First-principles data

Task: estimate the DFT (r2SCAN) result for Pb5CdSe6 (C2/m).
Answer: lattice constant a 7.485 Å, lattice constant b 12.91 Å, lattice constant c 7.492 Å, density 7.900 g/cm³, mean distance to the nearest neighbour 2.958 Å and β of the conventional cell 109.6 °

Task: estimate the r²SCAN+rVV10 result for Zr substituting for Nb in PtNb2Te6 (C2/m) (1 in 10).
Answer: lattice constant a 13.75 Å, lattice constant b 3.591 Å, lattice constant c 11.31 Å, mean distance from the doped site to its 7 nearest neighbours 2.920 Å and change in volume per atom 0.860 %

Q: What does r²SCAN+D3(BJ) give for triclinic ordered Hf$_{0.5}$Zr$_{0.25}$Ti$_{0.25}$S$_2$ (No. 1)?
A: The lattice constant a is 7.191 Å, the lattice constant b is 7.187 Å and the lattice constant c is 12.17 Å.

Q: What does DFT (r2SCAN) give for tetragonal MnPtCu$_2$ (No. 119)?
A: The lattice constant a is 3.785 Å and the lattice constant c is 7.359 Å.

Task: estimate the DFT (r2SCAN) result for CaYPt2 (Fm-3m).
Answer: lattice constant a 6.929 Å, density 10.36 g/cm³, mean distance to the nearest neighbour 3.000 Å and shortest distance between two atoms 3.000 Å

Task: estimate the DFT (r2SCAN) result for trigonal Ga$_6$P$_3$AsSb$_2$ (No. 156).
Answer: lattice constant a 4.043 Å and lattice constant c 19.85 Å

Q: What does DFT (r2SCAN) give for $\mathrm{Na_{Ca}}$ (site 1 of 3) in monoclinic SrCa$_5$O$_6$ (No. 12) (1-in-15 replacement)?
A: The lattice constant a is 5.949 Å, the lattice constant b is 10.34 Å, the lattice constant c is 5.940 Å, the mean distance from the doped site to its 6 nearest neighbours is 2.502 Å and the change in volume per atom is 0.023 %.

Q: What does DFT-PBEsol give for $\mathrm{In_{Mg}}$ in rhombohedral Mg$_2$Fe$_3$P (No. 166) (doped with 12.5% indium) (remark: not the ground state)?
A: The lattice constant a is 4.913 Å, the lattice constant c is 11.05 Å, the mean distance from the doped site to its 16 nearest neighbours is 2.858 Å and the change in volume per atom is 0.741 %.

Q: What does DFT (r2SCAN) give for $\mathrm{Ag_{Hg}}$ in triclinic SrHgAs$_2$O$_7$ (No. 2) (1-in-4 replacement)?
A: The lattice constant a is 5.767 Å, the lattice constant b is 7.326 Å, the lattice constant c is 7.539 Å, the mean distance from the doped site to its 6 nearest neighbours is 2.338 Å and the change in volume per atom is -0.713 %.

Q: What does DFT (r2SCAN) give for Pd3Ge (I4/mcm)?
A: The lattice constant a is 5.441 Å and the lattice constant c is 8.042 Å.

Task: estimate the DFT-PBEsol result for $\mathrm{S_{N}}$ (next to 6 Al) in trigonal YSc$_2$Al$_3$N$_6$ (No. 164) (1-in-24 replacement).
Answer: lattice constant a 3.089 Å, lattice constant c 15.23 Å, mean distance from the doped site to its 6 nearest neighbours 2.311 Å and change in volume per atom 2.411 %

Q: What does DFT (r2SCAN) give for $\mathrm{Ag_{Zn}}$ in LiNbO3-type ZnGeO$_3$ (No. 161) (1-in-14 replacement)?
A: The lattice constant a is 5.033 Å, the lattice constant c is 13.07 Å, the mean distance from the doped site to its 3 nearest neighbours is 2.140 Å and the change in volume per atom is 0.802 %.

Q: What does DFT (r2SCAN) give for $\mathrm{Mg_{In}}$ (site 1 of 3) in rhombohedral In$_7$Te$_{10}$ (No. 155) (1-in-14 replacement)?
A: The lattice constant a is 15.30 Å, the lattice constant c is 19.14 Å, the mean distance from the doped site to its 4 nearest neighbours is 2.813 Å and the change in volume per atom is 0.051 %.

Q: What does DFT (r2SCAN) give for $\mathrm{Sn_{Ge}}$ in orthorhombic Ti$_2$MoGe$_2$Si$_4$ (No. 21) (1-in-8 replacement)?
A: The lattice constant a is 4.778 Å, the lattice constant b is 8.318 Å, the lattice constant c is 6.573 Å, the mean distance from the doped site to its 10 nearest neighbours is 2.758 Å and the change in volume per atom is 1.520 %.

Q: What does DFT (r2SCAN) give for $\mathrm{Ti_{Nb}}$ in cubic NbCo$_7$ (No. 225) (1-in-4 replacement) (remark: doubtful)?
A: The lattice constant a is 7.163 Å, the mean distance from the doped site to its 12 nearest neighbours is 2.512 Å and the change in volume per atom is -0.257 %.

Q: What does DFT (r2SCAN) give for Ga substituting for Al (next to 3 Ag, 5 Al and 5 Cu) in AgCu2Al5 (Cm) (1 in 15)?
A: The lattice constant a is 8.972 Å, the lattice constant b is 2.843 Å, the lattice constant c is 9.429 Å, the mean distance from the doped site to its 13 nearest neighbours is 2.805 Å and the change in volume per atom is 0.184 %.